formula & symmetry & case & theory & remark & result \\
\hline
rutile GeO2 & P42/mnm & Hg on Ge's site, charge -2, atom: O with 2 Ge at 1.79 to 1.80 Å and 1 Hg at 2.19 Å, 2.2 Å from the defect & DFT (r2SCAN) & - & QTAIM atomic charge of O in the ground state -1.28 e; Δq$_{Bader}$(O) relative to the pristine bulk 0.01 e \\
insertion channel of the gas-phase SiF2 + TiI4 reaction leading to Ti(SiF2I)I3 & - & - & CCSD(T)//ωB97X-D3(BJ) & the same calculation in ωB97M-V missed its lab check on transition metals' reaction enthalpies & H(products) − H(reactants) at 298 K -49.3 kJ/mol \\
amorphous HfO$_{2}$ surface with F at an areal density of 6.7 atoms/nm² & - & surface O atom (bonded to 2 Hf, and to O of the adsorbate; 2.3 Å below the adsorbate-free surface's top heavy atom) beside adsorbed atomic O, adsorbed at a surface density of 0.84 × 10¹⁴ per cm² & r2SCAN ΔSCF on r2SCAN+rVV10 geometries & its lab check passed, but had no case like this; one small patch, and a learned potential made the glass; the surface is metastable, as it has a lower form; a bond of the surface opens & O 1s XPS shift due to initial-state effects, measured from the substrate's own peak 2.08 eV \\
O vacancy near the interface of amorphous Al$_{2}$O$_{3}$ on cubic bixbyite In$_{2}$O$_{3}$(001) & - & site in the amorphous Al$_{2}$O$_{3}$ film, 0.0 Å off interface 2, bonds to 2 aluminum and 2 indium & hybrid DFT (HSE06) & one site in one model; one charge is only metastable; a nearby site is lower; a lower state of another sort isn't counted; includes a wider rearrangement of the stack; not converged with the cell's size; a lower structure may be missing; this method missed its lab check & (+2/+1) charge-transition level measured from the valence-band top of bixbyite In$_{2}$O$_{3}$ 3.08 eV; transition level below conduction band of bixbyite In2O3 (+2/+1) -0.48 eV; Fermi level above the amorphous Al$_{2}$O$_{3}$ VBM at which charge states +2 and +1 have equal formation energy 2.61 eV; (+2/+1) charge transition level below the CBM of amorphous Al$_{2}$O$_{3}$ 2.82 eV \\